Computed values

gas-phase reaction InMe2(NEt2) → InMe2 + NEt2
functional: a collision-limit estimate on CCSD(T)//PBE0-D3(BJ)
remark: not checked against measurements
maximum possible log10 k∞ at 200 °C, k∞ in s⁻¹: -9.9
maximum possible log10 k∞ at 300 °C, k∞ in s⁻¹: -4.7
maximum possible log10 k∞ at 400 °C, k∞ in s⁻¹: -1.0

adlayer of cod on Si-terminated IrSi(011) (axes b < a < c), 1.57 nm² cell, cod: 1,5-cyclooctadiene
functional: r2SCAN+rVV10//rev-vdW-DF2
remark: not checked against measurements
ΔE_ads per adsorbate (mean, 0.6 nm^-2, negative = exothermic): -2.36 eV
ΔE_ads per adsorbate (mean, 1.3 nm^-2, negative = exothermic): -2.31 eV
ΔE_ads per adsorbate (mean, 1.9 nm^-2, negative = exothermic): -2.17 eV
ΔE_ads per adsorbate (mean, 2.5 nm^-2, negative = exothermic): -2.06 eV
ΔE_ads per adsorbate (mean, 3.2 nm^-2, negative = exothermic): -1.61 eV
ΔE_ads per adsorbate (mean, 3.8 nm^-2, negative = exothermic): -1.32 eV

reaction Ti(N(CH3)2)(NH)* → Ti(HN(CH3)2)N* on N/Ti-terminated TiN(100)
functional: RPBE//rev-vdW-DF2
activation energy from the adsorbed reactant: 1.59 eV

amorphous oxide with a metal composition of In:Ga:Zn = 5:1:6, O atom (bonded to 2 In and 2 Zn; 3.01 Å from the defect) at interstitial H (charge -1; as a hydroxyl; nearest metals In at 2.2 Å, Zn at 2.4 Å, Zn at 2.5 Å, In at 2.5 Å and In at 2.9 Å)
functional: r2SCAN
remark: not checked against measurements; a learned potential made the glass; metals trap two of the electrons, and in HSE06 such forms are almost never as stable as charge +1; includes a lasting rearrangement of the glass; without the cell's charged background, about 0.2 eV higher per unit of positive charge; with the core hole its sign may differ
initial-state O 1s binding energy relative to the average for oxygen in the defect-free film: -0.08 eV
ΔEB(O 1s, initial state) with respect to the same site in the defect-free cell: 0.18 eV

free-standing (001) slab of polar orthorhombic (Pca21) Hf0.5Zr0.5O2 with 3 cation layers, spontaneous polarization along c, Hf/Zr/Hf/Zr plane sequence, bare slab
functional: r2SCAN+rVV10
remark: not checked against measurements; includes the effect of the field from its faces' net charge; it may have no barrier to the lower form; only metastable
excess stress per surface in the direction of the 5.04 Å cell edge (positive values tensile): 0.73 N/m
excess stress per surface transverse to the 5.04 Å cell edge (positive values tensile): -3.03 N/m
absolute off-diagonal in-plane component of the excess stress tensor per face, with one axis along the 5.04 Å cell edge: 0.07 N/m

Ir (Fm-3m), free-standing wire, 1.68 nm across and running along [100],, 60 atoms/cell
functional: RPBE on rescaled r2SCAN geometries
remark: this method missed its lab check on elements' work functions
electron work function: 5.06 eV

gas-phase reaction Ir(acac)3 → Ir(acac)2 + acac, acac: acetylacetonate
functional: a collision-limit estimate on ωB97M-V//PBE0-D3(BJ) with Lindemann falloff
remark: not checked against measurements
upper bound on the rate constant as log10(k/s⁻¹), 300 °C, 100 Pa N2: -6.2

N_Te adjacent to V_Te in the same Te plane, free-standing 2H-MoTe2 single layer
functional: rev-vdW-DF2
remark: such values missed their lab check
(+/0) level relative to the valence band maximum: -0.15 eV
(+/0) level's depth below the conduction band minimum: 1.26 eV
absolute (+1/0) transition level (vacuum level = 0): -5.23 eV
(0/-) level relative to the valence band maximum: 0.47 eV
(0/-) level's depth below the conduction band minimum: 0.63 eV
absolute (0/-1) transition level (vacuum level = 0): -4.61 eV

few-layer MoS2 (5 layers, stacking order AbA-BcB-AbA-BaB-AcA), atomic planes listed from the bottom, A/B/C for anions and a/b/c for cations
functional: r2SCAN+rVV10
remark: not checked against measurements
site-averaged electrostatic potential difference φ_2 − φ_1 (layers indexed bottom to top): -46.0 mV
electron transfer into layer 2 from the underlying layer 1: 1.70 ×10¹² cm⁻²
site-averaged electrostatic potential difference φ_3 − φ_2 (layers indexed bottom to top): 54.5 mV
electron transfer into layer 3 from the underlying layer 2: -1.78 ×10¹² cm⁻²
site-averaged electrostatic potential difference φ_4 − φ_3 (layers indexed bottom to top): -0.3 mV
electron transfer into layer 4 from the underlying layer 3: 0.00 ×10¹² cm⁻²

O-site F dopant in amorphous InGaZnO (In/Ga/Zn = 2/3/1), O position with first-shell Ga at 1.86, 2.06 Å and In at 2.20, 2.23 Å in the undefected host, EF at the CB minimum, (1/2)F2 and (1/2)O2 as energy references
functional: HISS
remark: a learned potential made the glass; not checked against measurements; one site in one model
formation energy in charge state +1: 0.44 eV

yttrium-doped wurtzite GaN (41.7% of cation sites), fully relaxed Ga28Y20N48 supercell, one special quasi-random structure
functional: r2SCAN+rVV10
density: 5.524 g/cm3
effective polar phonon frequency perpendicular to the c axis: 461 cm⁻¹
effective polar phonon frequency for E ∥ c: 391 cm⁻¹

rutile-based superlattice of TiO2 and ZrO2 layered parallel to the (001) plane, 1 and 1 cation planes in turn, stress-free, space group Cmc21
functional: r2SCAN+rVV10
remark: not checked against measurements
effective number of neighbours coordinating titanium: 4.9
greatest distance of any Ti atom from its ideal site: 0.24 Å
greatest distance of any O atom from its ideal site: 0.08 Å